Formula & Symmetry & Theory & Orientationally averaged coefficient of linear thermal expansion α_L at 300 K from fully quasiharmonic r²SCAN calculations [ppm/°C] & Fraction of the positive contribution to thermal expansion canceled by modes with negative Grüneisen parameters at 300 K (r2SCAN) [%] & observed \\
\hline
Ru2ZrHf & Fm-3m, No. 225 & r²SCAN & 6.4 & 0.00 & - \\
V2Mg3O8 & Cmce, No. 64 & r2SCAN+rVV10 & 8.3 & 1 & - \\
W3La2O12 & C2/c, No. 15 & r²SCAN & 6.5 & 12 & - \\
In16BiAs15 & I-43m & r2SCAN+rVV10 & 5.2 & 28 & - \\
SmAsO4 & I41/a & r²SCAN & 6.9 & 0.00 & - \\
Ni3Cu & Pm-3m & r²SCAN & 12.9 & 0.00 & - \\
Ga3AlN4 & Pm & r²SCAN & 3.7 & 0.00 & - \\
Nb5Ge3 & I4/mcm & r²SCAN & 7.9 & 0.00 & - \\
VSe & P63/mmc, No. 194 & r²SCAN & 11.6 & 0.00 & - \\
TiZrTe4 & P2/m, No. 10 & r2SCAN+rVV10 & 19.8 & 0.00 & - \\
Dy2NiSb4 & P-4m2 & r2SCAN+rVV10 & 12.0 & 0.00 & - \\
Sc5Se7 & P-1 & r2SCAN+rVV10 & 12.8 & 0.00 & - \\
Ti4LiN5 & I4/m, No. 87 & r²SCAN & 9.6 & 0.00 & - \\
Ru5Zr2SiB2 & P4/mbm, No. 127 & r²SCAN & 7.4 & 0.00 & - \\
TaTi2C3 & Immm, No. 71 & r²SCAN & 5.9 & 0.00 & - \\
Bi2Al4O9 & Pbam & r²SCAN & 4.6 & 6 & - \\
AlB2-type TaB2 & P6/mmm & r²SCAN & 7.5 & 0.00 & linear thermal expansion coefficient 8.2 10⁻⁶/K (300 to 1300 K) \\
BeCdSe2 & Pna21, No. 33 & r2SCAN+rVV10 & 7.8 & 7 & - \\
wurtzite-stannite CdCu2SiSe4 & - & r2SCAN+rVV10 & 9.6 & 11 & - \\
Ti3ScN4 & Cmmm, No. 65 & r²SCAN & 7.6 & 0.00 & - \\
Ni8ZrYB2 & P6/mmm, No. 191 & r²SCAN & 10.2 & 0.00 & - \\
PrGeBi & Cmcm, No. 63 & r2SCAN+rVV10 & 12.9 & 0.00 & - \\
Li12Na3RbSi4O16 & I4/m, No. 87 & r²SCAN & 18.8 & 0.00 & - \\
GdScO3 & Pnma & r²SCAN & 7.9 & 0.00 & linear thermal expansion coefficient 10.9 10⁻⁶/K (orthorhombic perovskite, single crystal) \\
TaTiLuO6 & Pna21, No. 33 & r²SCAN & 7.2 & 0.00 & - \\